Simulation summary

Compound; System; Theory; Remark; Result
dimethylaluminum chloride (DMAC) adsorbed on F-terminated Si(111) with one F per outermost Si atom; non-dissociative adsorption, θ = 0.87 nm⁻²; r2SCAN+rVV10; "an idealized termination; at best metastable, as a reacted form is lower in r2SCAN+rVV10; some Bader basins are ill defined"; Q_Bader(adsorbate), net 0.10 e
atomic N on Mo(110); -; rev-vdW-DF2; -; "adsorbate net charge from Bader charge analysis -1.21 e; adsorbate-induced work function change, one adsorbate per 1.12 nm² 0.07 eV; highest adsorbate normal-mode frequency (harmonic approximation) 553 cm-1"
EtI adsorbed on TiN(111), with a full layer of NH in the places of the next N; non-dissociative adsorption, θ = 1.08 nm⁻²; r2SCAN+rVV10; an idealized termination; "Q_Bader(adsorbate), net 0.00 e; change in surface work function due to the adsorbate 0.27 eV"
SiHSiH(ads) on Rh(111); -; rev-vdW-DF2; some starts fell apart, so it may be short-lived; "adsorbate net charge from Bader charge analysis 1.49 e; adsorbate-induced work function change, one adsorbate per 1.01 nm² -0.39 eV; highest adsorbate normal-mode frequency (harmonic approximation) 2101 cm-1"
amorphous Al2O3 with 7.2 F per nm², with adsorbed F2; non-dissociative adsorption, θ = 0.90 nm⁻²; r2SCAN+rVV10; "one small patch, and a learned potential made the glass; the surface is metastable, as it has a lower form; at best metastable, as a reacted form is lower in r2SCAN+rVV10"; "Q_Bader(adsorbate), net -0.11 e; vacuum-level change caused by the adsorbate -0.13 eV"
GaEt3 adsorbed on Ir(111), with a quarter layer of O in fcc hollows (2×2); non-dissociative adsorption, θ = 0.98 nm⁻²; r2SCAN+rVV10; at best metastable, as a reacted form is lower in r2SCAN+rVV10; "Q_Bader(adsorbate), net 0.27 e; change in surface work function due to the adsorbate -0.87 eV"
NH3 on bare WC(0001) (W termination); non-dissociative adsorption, θ = 1.14 nm⁻²; r2SCAN+rVV10; -; "Q_Bader(adsorbate), net 0.06 e; change in surface work function due to the adsorbate -0.99 eV"
WI2 adsorbed on W(110); -; rev-vdW-DF2; "a bond is so stretched that an adsorbate may be little more than its pieces; some starts fell apart, so it may be short-lived"; "adsorbate net charge from Bader charge analysis -0.88 e; adsorbate-induced work function change, one adsorbate per 1.14 nm² -0.81 eV; highest adsorbate normal-mode frequency (harmonic approximation) 186 cm-1"
SiF4 on am-InGaZnO4 with a surface OH concentration of 6.9×10¹⁴ cm⁻²; non-dissociative adsorption, θ = 0.86 nm⁻²; r2SCAN+rVV10; "one small patch, and a learned potential made the glass; the surface is metastable, as it has a lower form; a bond of the surface opens"; "Q_Bader(adsorbate), net -0.06 e; vacuum-level change caused by the adsorbate 0.63 eV"
NH adsorbed on the Si-terminated (10-11) surface of hexagonal MoSi2; -; rev-vdW-DF2; -; "adsorbate net charge from Bader charge analysis -1.39 e; adsorbate-induced work function change, one adsorbate per 1.07 nm² -0.33 eV; highest adsorbate normal-mode frequency (harmonic approximation) 3404 cm-1"
HBr(ads) on bare monoclinic-phase ZrO2(-111); non-dissociative adsorption, θ = 0.75 nm⁻²; r2SCAN+rVV10; at best metastable, as a reacted form is lower in r2SCAN+rVV10; "Q_Bader(adsorbate), net 0.04 e; vacuum-level change caused by the adsorbate -0.30 eV"
CCCCC(ads) on Ru(10-15); -; rev-vdW-DF2; -; "adsorbate net charge from Bader charge analysis -1.71 e; adsorbate-induced work function change, one adsorbate per 1.35 nm² 0.13 eV; highest adsorbate normal-mode frequency (harmonic approximation) 1277 cm-1"
SiBrN(CH3)2(ads) on Si-terminated WSi2(112), tetragonal phase; -; rev-vdW-DF2; -; "adsorbate net charge from Bader charge analysis -0.35 e; adsorbate-induced work function change, one adsorbate per 1.24 nm² -0.65 eV; highest adsorbate normal-mode frequency (harmonic approximation) 3028 cm-1"
SiH3(NEt2) adsorbed on bare C54-TiSi2(001); coverage 0.64 per nm², intact; r2SCAN+rVV10; "the thin slab distorts; the surface is metastable, as it has a lower form; a bond of the surface opens"; "Q_Bader(adsorbate), net -0.56 e; change in surface work function due to the adsorbate -0.07 eV"
B2H6/fluorinated m-HfO2(-111) (18.3 F nm⁻²); non-dissociative adsorption, θ = 0.76 nm⁻²; r2SCAN+rVV10; the surface is metastable, as it has a lower form; "Q_Bader(adsorbate), net 0.07 e; vacuum-level change caused by the adsorbate -0.31 eV"
SiMe2(NMe2)2 adsorbed on bare α-quartz SiO2(0001), closed by siloxane bridges; non-dissociative adsorption, θ = 0.70 nm⁻²; r2SCAN+rVV10; -; "Q_Bader(adsorbate), net 0.02 e; vacuum-level change caused by the adsorbate -0.12 eV"
atomic Cl adsorbed on AlN(0001), with three F for every four top Al atoms; areal density of adsorbates: 1.00 nm⁻²; r2SCAN+rVV10; "the slab has an unscreened polarization field; a bond of the surface opens"; "Q_Bader(adsorbate), net -0.84 e; vacuum-level change caused by the adsorbate -0.45 eV; adsorbate spin magnetic moment from Hirshfeld partitioning (absolute value) 0.00 μ_B"
CH4 on clean Pd(111); non-dissociative adsorption, θ = 0.95 nm⁻²; r2SCAN+rVV10; -; "Q_Bader(adsorbate), net 0.00 e; change in surface work function due to the adsorbate -0.21 eV"
Al2Cl6 on clean Cu(111); non-dissociative adsorption, θ = 1.14 nm⁻²; r2SCAN+rVV10; "partly dissociated, with a bond stretched by over 18%; at best metastable, as a reacted form is lower in r2SCAN+rVV10"; "Q_Bader(adsorbate), net -0.27 e; change in surface work function due to the adsorbate 0.55 eV"
cyclo[C(CH3)CH2CH2CHCH] adsorbed on Si-terminated PtSi(011) (axes b < a < c); -; rev-vdW-DF2; -; "adsorbate net charge from Bader charge analysis -1.15 e; adsorbate-induced work function change, one adsorbate per 1.58 nm² -0.48 eV; highest adsorbate normal-mode frequency (harmonic approximation) 3000 cm-1"
GaMe3 adsorbed on Ge(100)-(2×1), with one H on each dimer atom; coverage 0.78 per nm², intact; r2SCAN+rVV10; at best metastable, as a reacted form is lower in r2SCAN+rVV10; "Q_Bader(adsorbate), net -0.06 e; vacuum-level change caused by the adsorbate 0.15 eV"
CH3CO adsorbed on Co(0001); -; rev-vdW-DF2; -; "adsorbate net charge from Bader charge analysis -0.57 e; adsorbate-induced work function change, one adsorbate per 0.85 nm² -0.50 eV; highest adsorbate normal-mode frequency (harmonic approximation) 3028 cm-1"
Cl/CoSi2(111) (adatom, Si-terminated surface, preadsorbed CH2CHCH2 at 6.3 nm⁻²); supercell area of 1.12 nm²; rev-vdW-DF2; "the surface itself rearranges; the layer rearranges into a higher form than its reference, and a lower one may exist; the search may have missed a lower arrangement of the layer"; "adsorbate net charge from Bader charge analysis -0.74 e; ΔΦ (after minus before adsorption) 0.27 eV; highest adsorbate normal-mode frequency (harmonic approximation) 280 cm-1"
atomic O adsorbed on fluorinated MgO(111), with 13.1 bridging F per nm²; coverage 1.09 per nm²; r2SCAN+rVV10; a bond of the surface opens; "Q_Bader(adsorbate), net -0.90 e; vacuum-level change caused by the adsorbate -0.04 eV; adsorbate spin magnetic moment from Hirshfeld partitioning (absolute value) 0.00 μ_B"
H2 adsorbed on a free monolayer of MoS2, with one top S in 16 missing; coverage 0.72 per nm², intact; r2SCAN+rVV10; at best metastable, as a reacted form is lower in r2SCAN+rVV10; "Q_Bader(adsorbate), net 0.00 e; vacuum-level change caused by the adsorbate 0.00 eV"
1,3-dimethylimidazol-2-ylidene adsorbed on β-Si3N4(0001) with 6.0 NH2 and 6.0 NH per nm²; non-dissociative adsorption, θ = 0.67 nm⁻²; r2SCAN+rVV10; -; "Q_Bader(adsorbate), net 0.02 e; vacuum-level change caused by the adsorbate -0.15 eV"
F(ads) on bare RuO2(110), atomic adsorption; areal density of adsorbates: 0.85 nm⁻²; r2SCAN+rVV10; "the slab's magnetism is unchecked; the slab's magnetism is probably much exaggerated"; "Q_Bader(adsorbate), net -0.58 e; change in surface work function due to the adsorbate 0.51 eV; adsorbate spin magnetic moment from Hirshfeld partitioning (absolute value) 0.14 μ_B"
SiMe2(NMe2)2 adsorbed on Si0.5Ge0.5(100)-(2×1), with one Cl on each dimer atom; non-dissociative adsorption, θ = 0.82 nm⁻²; r2SCAN+rVV10; "the gap nearly closes, so it's sensitive to the cell and method; one random arrangement of the alloy"; "Q_Bader(adsorbate), net 0.03 e; vacuum-level change caused by the adsorbate -0.10 eV"
WF6 adsorbed on hydroxylated wurtzite ZnO(10-10), with 3.0 terminal OH, 3.0 bridging OH and 3.0 H2O per nm²; coverage 0.75 per nm², intact; r2SCAN+rVV10; a bond of the surface opens; "Q_Bader(adsorbate), net -0.67 e; vacuum-level change caused by the adsorbate 1.31 eV"
Pt(MeCp)Me3 adsorbed on hydroxylated rutile SnO2(110), with 4.7 terminal OH and 4.7 bridging OH per nm²; non-dissociative adsorption, θ = 0.78 nm⁻²; r2SCAN+rVV10; the gap nearly closes, so it's sensitive to the cell and method; "Q_Bader(adsorbate), net 0.04 e; vacuum-level change caused by the adsorbate -0.12 eV"
BF3 on clean Ni(111); non-dissociative adsorption, θ = 1.20 nm⁻²; r2SCAN+rVV10; -; "Q_Bader(adsorbate), net -0.08 e; change in surface work function due to the adsorbate -0.11 eV; adsorbate spin magnetic moment from Hirshfeld partitioning (absolute value) 0.00 μ_B"
Cp adsorbed on Al/Ni-terminated NiAl(110) precovered with 2.4 Ni(Cp) per nm²; supercell area of 1.64 nm²; rev-vdW-DF2; -; "adsorbate net charge from Bader charge analysis -0.94 e; ΔΦ (after minus before adsorption) -0.12 eV; highest adsorbate normal-mode frequency (harmonic approximation) 3132 cm-1"